Simulation summary

| Compound | Space group | System | Method | Electron affinity [eV] |
|---|---|---|---|---|
| (100) KHBr2 surface | I4/mcm, tetragonal | 10.9 Å thin film | LDA | 2.65 |
| Fr4RbBr5 | Immm | (001) surface, 12.8 Å film | r²SCAN+rVV10 | 1.65 |